{"compound": "TaSiC2", "space_group": "P3m1", "system": "neutral silicon vacancy, 36-atom supercell, elemental reference states", "method": "SevenNet-l3i5 (machine-learned potential)", "defect formation enthalpy ΔHf [eV]": 3.8}
{"compound": "Zr3Si3N8", "space_group": "R3", "system": "neutral nitrogen vacancy (next to 2 Si), 28-atom supercell, elemental reference states", "method": "DFT-PBEsol", "defect formation enthalpy ΔHf [eV]": 3.7}
{"compound": "SnMo3S8", "space_group": "P-6m2", "system": "neutral antisite tin on the sulfur sublattice (site 3 of 4), 36-atom supercell, elemental reference states", "method": "PBE+D3(BJ)", "defect formation enthalpy ΔHf [eV]": 2.9}
{"compound": "Hf2SnSiO8", "space_group": "I-4m2", "system": "neutral silicon vacancy, 48-atom supercell, elemental reference states", "method": "DFT-PBE", "defect formation enthalpy ΔHf [eV]": 13.6}